Simulation summary

compound, case, theory, remark, result
P2 adsorbed on the Al/Ir termination of IrAl(110), -, optB88-vdW//rev-vdW-DF2, the same calculation in rev-vdW-DF2 missed its lab check; an adsorbate's atoms are at most weakly bonded to each other, formation energy (against PH3(g) and H2(g)) -2.46 eV
gas-phase dissociative ionization e⁻ + isoprene → CH3CCH2 + C2H3⁺ + 2 e⁻, "parent molecule: 2-methyl-1,3-butadiene", PBE0-D3(BJ)//ωB97X-D3(BJ), -, thermochemical threshold energy at 0 K 13.39 eV
SiH4 adsorbed on α-cristobalite SiO2(101) with 4.9 Cl per nm², "undissociated, 0.61 molecules/nm²", rev-vdW-DF2//r²SCAN+rVV10, not checked against measurements, adsorption energy (negative if bound) -0.19 eV
"H2O/hydroxylated m-HfO2(-111), OH density 2.3 nm⁻² terminal and 2.3 nm⁻² bridging", "undissociated, 0.76 molecules/nm²", RPBE-D3//r²SCAN+rVV10, not checked against measurements, adsorption energy (negative if bound) -1.11 eV
BH2N(CH3)2(ads) → BHN(CH3)2(ads) + H(ads) on the Mo(321) surface, -, rev-vdW-DF2, not checked against measurements, reaction energy (each species adsorbed separately) -0.45 eV
polar orthorhombic (Pca21) HfO2 with Ti on 12.5% of the cation sites, "stress-free, one quasi-random Hf28Ti4O64 cell, single domain, axis 1 the long one and 3 along the polarization as counted from fluorite", r2SCAN meta-GGA, not checked against measurements; functionals disagree widely, piezoelectric constant e33 -2.10 C/m²
Al(CH3) on the (10-11) surface of ruthenium, -, optB88-vdW//rev-vdW-DF2, the same calculation in rev-vdW-DF2 missed its lab check, "formation energy (against Al(s), CH4(g) and H2(g)) -1.58 eV"
α-GaN, "Si dopant on a Ga site, defect charge +1, conc. 1E20 cm-3, w/o free-carrier scattering, directional avg.", HSE06 (partly with r²SCAN force constants) + T-matrix and Boltzmann transport, the same calculation in r2SCAN missed its lab check on dopants that give free carriers; the defect's scattering is probably a little low, lattice thermal conductivity at 300 K (with only the defect's force-constant change) 191 W/(m K)